Calculated properties

| compound | symmetry | functional | energy of formation [eV per atom] |
|---|---|---|---|
| VNi₂Te₂Se | P2₁/m | r2SCAN+rVV10 | -0.4 |
| Cs₂Ge₂S₅ | C2/c | r2SCAN+rVV10 | -1.0 |
| Cu₂AgBr₆ | C2/c | r2SCAN+U+rVV10 | -0.3 |
| Pt₂La₅Sb | I4/mcm | r2SCAN meta-GGA | -1.1 |
| Ru2VSi | Fm-3m | r2SCAN meta-GGA | -0.6 |
| PtIr₅Mg₂B₂ | P4/mbm | r2SCAN meta-GGA | -0.4 |
| RuAg₃Cl₈ | C222 | r2SCAN+rVV10 | -0.7 |
| Al₂SrH₈ | C2/m | r2SCAN meta-GGA | -0.2 |